Calculated properties

With r2SCAN meta-GGA, we obtain for Sc in fcc Ir at the Σ = 11 symmetric tilt boundary, GB plane (113), rotation axis [1-10] (areal solute density 1/0.86 nm⁻²) (remark: not checked against measurements) a surface segregation energy from a substitutional site in bulk Ir, solute left at its as-cleaved site (negative if bound) of -0.81 eV.